Simulation summary

Al2PN (space group P-4m2, no. 115) by PBE (remark: doubtful: it includes the strain energy of another functional's geometry) → ΔE_mix vs. F-43m AlN and F-43m AlP 282.5 meV per atom